Simulation summary

1. PtMnBa2O6 in No. 164: r2SCAN+U shifted to the HSE06 gap ordinary refractive index at 589 nm 2.18, real part of the refractive index for E ∥ c at 589 nm 2.50
2. ordered LiMg0.5Cd0.5Bi in No. 115: r2SCAN+rVV10 shifted to the HSE06 gap ordinary refractive index at 589 nm 4.07, real part of the refractive index for E ∥ c at 589 nm 4.02
3. MnCa2Te3 in No. 63: r2SCAN+rVV10 shifted to the HSE06 gap refractive index along the a axis at 589 nm 2.86, refractive index n along [010] at λ = 589 nm 2.84, real part of the refractive index for E ∥ c at 589 nm 2.85
4. Li4SeS in P4/mmm: r2SCAN shifted to the HSE06 gap ordinary refractive index at 589 nm 2.04, real part of the refractive index for E ∥ c at 589 nm 2.05
5. barium hexafluorohafnate in No. 67: r2SCAN shifted to the HSE06 gap refractive index along the a axis at 589 nm 1.54, refractive index n along [010] at λ = 589 nm 1.56, real part of the refractive index for E ∥ c at 589 nm 1.55
6. PdAsS in Pbcn: r2SCAN+rVV10 shifted to the HSE06 gap refractive index along the a axis at 589 nm 3.78, refractive index n along [010] at λ = 589 nm 4.86, real part of the refractive index for E ∥ c at 589 nm 4.38
7. phenacite-type dilithium molybdate: r2SCAN shifted to the HSE06 gap ordinary refractive index at 589 nm 1.85, real part of the refractive index for E ∥ c at 589 nm 1.86
8. RhCoSr2O5 in No. 36: r2SCAN+U shifted to the HSE06 gap refractive index along the a axis at 589 nm 2.78, refractive index n along [010] at λ = 589 nm 3.24, real part of the refractive index for E ∥ c at 589 nm 2.53